Computed values

* Ca1 Cu1 La1 Se2 Te1 in Cmcm: DFT-HSE06 theoretical largest energy gap near the Fermi level 1.571 eV, theoretical E_gap (HOMO-LUMO) 1.571 eV
* Cd2 S7 Zn5 in R3m, neutral H interstitial defect, 42 atoms/cell: DFT-PBEsol (remark: doubtful: the moment doesn't fit the electron count, so bands are partly filled on this k-mesh) theoretical largest energy gap near the Fermi level 1.214 eV, theoretical E_gap (HOMO-LUMO) 0.000 eV
* ScCuZrSe4 in Imma: DFT-HSE06 theoretical largest energy gap near the Fermi level 0.427 eV, theoretical E_gap (HOMO-LUMO) 0.427 eV
* WSTe, neutral S-on-W antisite (6-fold site) in a sheet, 36-atom cell: DFT-HSE06 theoretical largest energy gap near the Fermi level 0.891 eV, theoretical E_gap (HOMO-LUMO) 0.891 eV
* barium yttrium oxide in Cmcm, La at the Ba position, 1 out of 4: DFT-PBEsol theoretical largest energy gap near the Fermi level 2.663 eV, theoretical E_gap (HOMO-LUMO) 0.000 eV
* Al11 N12 Na1 in R3, widely separated impurity pair: HISS theoretical largest energy gap near the Fermi level 2.851 eV, theoretical E_gap (HOMO-LUMO) 1.752 eV, largest local magnetic moment (spin contribution) 0.662 μ_B
* Cu2 Ge1 O3 in Cc: mBJ theoretical largest energy gap near the Fermi level 0.498 eV, theoretical E_gap (HOMO-LUMO) 0.498 eV
* Cs1 Ga1 Se2 in C2, neutral vacant Cs site, 32 atoms/cell: DFT-r2SCAN theoretical largest energy gap near the Fermi level 2.955 eV, theoretical E_gap (HOMO-LUMO) 0.000 eV